trigonal K2BaO2 (P-3m1) was studied in r²SCAN+rVV10, where its lowest optical vibration equals 68 cm⁻¹, its highest vibration at Γ, with the longitudinal shift equals 409 cm⁻¹ and its frequency of K in step with its own copies equals 157 cm⁻¹.
Within PBEsol with independent particles and HSE06's gap, at long wavelengths, Cs2S2O7 (P1) (gap: HSE06, wavelength: 589, thickness: 500) is found to have a long-wave refractive index by independent particles of 1.55 and a long-wave birefringence by independent particles of 0.010.
cubic Th4Ge3 (Pm-3m) was studied in r2SCAN meta-GGA, where its net magnetic moment equals 0.00 μB/atom.
trigonal Li3CuBr3Cl (P3m1) was studied in r2SCAN meta-GGA, where its density equals 3.22 g/cm³, its energy above competing phases equals 20 meV/atom and its cohesive energy equals 3.20 eV/atom.
CsLi2BN2 (I4/mmm) was studied in PBEsol, of the electrons alone, at long wavelengths, where its refractive index equals 2.067 and its birefringence equals 0.121.
monoclinic Sr2GeS4 (P21/m) was studied in r²SCAN+rVV10, where its density equals 3.59 g/cm³, its energy above competing phases equals -61 meV/atom and its cohesive energy equals 4.55 eV/atom. When it is measured, the density is 3.51 g/cm³ (monoclinic).
α-quartz germanium dioxide (P3121) was studied in r2SCAN meta-GGA, where its density equals 4.26 g/cm³, its energy above competing phases equals 58 meV/atom and its cohesive energy equals 4.95 eV/atom. In experiments on it, the density is 4.25 g/cm³ (hexagonal, 298 K) and the cohesive energy is 4.9094 eV per atom (hexagonal, 0 K).
Within r²SCAN+rVV10, orthorhombic ZrSBr (Pmmn) is found to have a least plasma energy over polarisations of 0.59 eV, a share of sunlight that a flat surface absorbs of 58 %, a plasmonic quality −ε1/ε2 at 633 nm of 0.00 and a reflectance at 633 nm of 40 %.
tetragonal K4BaP2Se (I4/mcm) was studied in r²SCAN+rVV10, where its density-of-states mass of the electrons equals 0.57 mₑ, its electron mass in the lightest direction equals 0.35 mₑ, its electron mass in the heaviest direction equals 0.77 mₑ, its electrons' distance to the next band at their edge equals 0.95 eV, its density-of-states mass of the holes equals 2.12 mₑ and its hole mass in the lightest direction equals 0.37 mₑ.
Within r²SCAN, from the optical spectrum, ThCr2Si2-type SrPd2Sb2 is found to have a plasma energy of the free electrons of 5.17 eV.
Within r2SCAN meta-GGA, cubic NaPd3O4 (Pm-3n) is found to have a volume of 11.4 Å³/atom.
Within r2SCAN meta-GGA, orthorhombic SrPdIn2 (Cmcm) is found to have a share of sunlight that a flat surface absorbs of 40 %, a plasmonic quality −ε1/ε2 at 532 nm of 0.19, a reflectance at 532 nm of 53 %, a transmittance of daylight through a film 10 nm thick of 28 % and a contrast of the reflectance between polarisations at 532 nm of 16 points.
LaRh3B2 (P6/mmm) was studied in isotropic Eliashberg theory in PBEsol, where its superconducting temperature by isotropic Eliashberg theory equals 5.0 K. In the lab, it shows a superconducting temperature of 2.82 K (CaCu5 type).
Within r2SCAN meta-GGA, hexagonal Ag2Ga (P-6m2) is found to have a formation energy of 0.04 eV/atom.
Within r²SCAN+rVV10, tetragonal MgIn2Te3 (I4/mmm) is found to have a calculated band gap of 0.00 eV.
Within r²SCAN, quasi-harmonic to first order, Zn5Al (Cmmm) is found to have a mean linear thermal expansion at 300 K by r2SCAN of 27.6 10⁻⁶/K and a mean Grüneisen parameter at 300 K by r2SCAN of 2.58.